{"compound": "orthorhombic K₂MgTe₂", "space_group": "Ibam", "method": "HSE06", "calculated VBM–CBM gap [eV]": 3.2}
{"compound": "hexagonal YZnGa", "space_group": "P6₃mc", "method": "PBEsol", "frequency of the lowest Γ-point optical mode (negative values denote imaginary frequencies) [cm⁻¹]": 110.5}
{"compound": "Ga3Al4As7", "space_group": "I-4m2", "method": "mTASK", "directional harmonic mean hole mass ⟨1/m_h*⟩⁻¹ [mₑ]": 0.247}
{"compound": "orthorhombic NbSi₂", "space_group": "Cmcm", "system": "-1.2% biaxial strain in the (001) plane", "method": "rSCAN", "DOS within ~0.2 eV of E_F [states/eV per atom]": 0.374}
{"compound": "orthorhombic Ga₂AlInP₄", "space_group": "Amm2", "method": "PBEsol", "frequency of the lowest Γ-point optical mode (negative values denote imaginary frequencies) [cm⁻¹]": 61.48}
{"compound": "monoclinic TiGeSi", "space_group": "C2/m", "system": "on the lattice of MoGeSi", "method": "HISS", "DOS within ~0.2 eV of E_F [states/eV per atom]": 0.587}
{"compound": "monoclinic Hf₂Pt₂ZnHg", "space_group": "C2/m", "method": "HSE06", "calculated VBM–CBM gap [eV]": 0.0}
{"compound": "cubic Rb₂AgInF₆", "space_group": "Fm-3m", "method": "B1WC", "average volume per atom [A^3/atom]": 18}
{"compound": "trigonal TiCrSi₃C₅", "space_group": "P3m1", "method": "SevenNet-0 (machine-learned potential)", "frequency of the lowest Γ-point optical mode (negative values denote imaginary frequencies) [cm⁻¹]": 77.91}
{"compound": "monoclinic NiWO₄", "space_group": "P2/c", "system": "-3% biaxial strain in the (100) plane", "experiment": "unstrained NiWO4 (wolframite, P2/c): band gap = 2.97 eV", "method": "r²SCAN", "remark": "not the ground state", "calculated VBM–CBM gap [eV]": 1.7}
{"compound": "orthorhombic CsInBr₃", "space_group": "Imm2", "system": "-1.5% biaxial strain in the (001) plane", "method": "r²SCAN", "average volume per atom [A^3/atom]": 44}
{"compound": "rhombohedral Li₂TlBiBr₆", "space_group": "R-3", "method": "GAM", "average volume per atom [A^3/atom]": 36}
{"compound": "BaCa2PSb", "space_group": "P4mm", "method": "PET-MAD-S 1.6 (machine-learned potential)", "formation energy per atom [eV atom⁻¹]": -1.2}
{"compound": "monoclinic Zn₄SSeTe₂", "space_group": "Cm", "system": "+1.5% uniaxial strain along [010]", "method": "PBEsol", "remark": "without LO-TO splitting", "top zone-centre optical mode [cm⁻¹]": 298}
{"compound": "monoclinic Mg₃VO₄", "space_group": "P2/c", "system": "-2.4% biaxial strain in the (100) plane", "method": "mTASK", "calculated VBM–CBM gap [eV]": 3.4}
{"compound": "orthorhombic Rb₄HICl₂", "space_group": "Cmmm", "method": "PBEsol", "isotropic shear modulus μ (Hill approximation) [GPa]": 7.10, "modulus of elasticity (Hill average) [GPa]": 18.00, "maximum zone-centre phonon frequency ω_max of the modelled cell [cm⁻¹]": 496.6, "Hill-averaged Poisson ratio": 0.269, "longitudinal wave speed c_L in a polycrystal [km s⁻¹]": 2.677, "polycrystalline shear wave velocity [km s⁻¹]": 1.506}
{"compound": "rhombohedral Cd₅MgSSe₅", "space_group": "R3", "method": "PBEsol", "remark": "without LO-TO splitting", "top zone-centre optical mode [cm⁻¹]": 281}
{"compound": "orthorhombic MnIr₂", "space_group": "Cmmm", "system": "+3.6% uniaxial strain along [010]", "method": "r²SCAN", "average volume per atom [A^3/atom]": 14}
{"compound": "GdGa3O6", "space_group": "R3", "method": "HSE06", "directional harmonic mean hole mass ⟨1/m_h*⟩⁻¹ [mₑ]": 2.729, "isotropic shear modulus μ (Hill approximation) [GPa]": 73.64, "modulus of elasticity (Hill average) [GPa]": 194.9, "maximum zone-centre phonon frequency ω_max of the modelled cell [cm⁻¹]": 699.2, "maximum local spin moment [Bohr magnetons]": 6.911, "mixing energy relative to Ga₂O₃ and Gd₂O₃ in the R-3c structure [meV atom⁻¹]": 52.72}
{"compound": "tetragonal BeHgZn₂S₄", "space_group": "I-42m", "method": "HSE06", "calculated VBM–CBM gap [eV]": 2.8}
{"compound": "Ba2SrCaAu", "space_group": "P4/mmm", "method": "PBEsol", "remark": "without LO-TO splitting", "top zone-centre optical mode [cm⁻¹]": 191}
{"compound": "orthorhombic BaZn₂O₃", "space_group": "Immm", "method": "HLE17", "average electron effective mass [mₑ]": 0.35}
{"compound": "trigonal TaCrC", "space_group": "P3m1", "system": "+1.5% biaxial strain in the (11-20) plane, other dimensions held", "method": "r2SCAN+SOC", "DOS within ~0.2 eV of E_F [states/eV per atom]": 0.447, "average Fermi velocity [10⁵ m/s]": 3.876}
{"compound": "GaAlNP", "space_group": "R3m", "method": "PET-OMAD-S (machine-learned potential)", "bulk elastic modulus [GPa]": 111}